First-principles data

RPBE//r2SCAN+rVV10 gives the etch step (*Si)(*SiH)SiCl2 → the surface without it + SiCl2(g) (SiCl2 leaving; once the site has reacted with 1 HCl) on slab of Si(110) whose top-layer atoms are each capped with one H (1.25 nm² surface cell) (remark: r2SCAN+rVV10 missed its lab check on desorption) a reaction energy to separated products of 0.02 eV and an energy required to desorb the volatile reaction product of -0.18 eV. HSE06-D3(BJ)//r2SCAN+rVV10 gives the reaction O-H* + Ru(tmm)(CO)3 → O-Ru(CO)3(tmm·H)* (Ru(tmm)(CO)3 = tricarbonyl(trimethylenemethane)ruthenium) at a full inhibitor layer of bis(dimethylamino)dimethylsilane (bound by SiMe2(NMe2)2 + H* → SiC4H12N* + C2H7N; 1.8 per nm²) on amorphous Al2O3 surface with an OH density of 7.2 nm⁻² (1.11 nm² supercell) (remark: not checked against measurements; one patch of a glass that a learned potential made; the slab has a lower form) an energy change of reaction from isolated reactants to adsorbed products of 0.78 eV. rev-vdW-DF2 predicts that Ir(CH3C(O)CC(CH3)O)(acac) dissociation to Ir(acac) + CH3C(O)CC(CH3)O (all species adsorbed on Ir(111)) (acac: acetylacetonate) (remark: this method puts whole depositions too far uphill) has an energy change of the surface reaction, each species adsorbed on its own of 0.24 eV. optB88-vdW//r2SCAN+rVV10 gives the reaction MoCl5 → MoCl4* + Cl* at a full inhibitor layer of benzotriazole (bound by benzotriazole → C6H5N3*; 2.0 per nm²) on bare W(110) slab (1.48 nm² supercell) (remark: not checked against measurements; the inhibitors move aside, over an unknown barrier) an energy change of reaction from isolated reactants to adsorbed products of -5.05 eV. optB88-vdW//rev-vdW-DF2 predicts that the surface dissociation step CH2CCHCCH* + * → CH2CCHCC* + H* on Al/Ni-terminated NiAl(110) (remark: not checked against measurements) has an energy change of the surface reaction, each species adsorbed on its own of 0.19 eV. optB88-vdW//rev-vdW-DF2 predicts that the elementary step *Al(N(CH3)2)2Br → *Al(N(CH3)2)Br + *N(CH3)2 over the Al–Sc-terminated Al3Sc (111) facet (remark: this method puts whole depositions too far uphill) has an energy change of the surface reaction, each species adsorbed on its own of 0.18 eV. r2SCAN+rVV10//rev-vdW-DF2 predicts that the surface dissociation step CH3C(O)CHC(CH2)O* + * → CH3C(O)CHCCH2* + O* on Al/Ir-terminated IrAl(110) (remark: not checked against measurements) has an energy change of the surface reaction, each species adsorbed on its own of 0.11 eV. optB88-vdW//rev-vdW-DF2 predicts that cyclo[CH2CH2CH2CH2CH2CH2]_ads → cyclo[CH2CH2CH2CH2CH2CH]_ads + H_ads at the rhodium (211) surface (remark: not checked against measurements) has an energy change of the surface reaction, each species adsorbed on its own of -0.08 eV.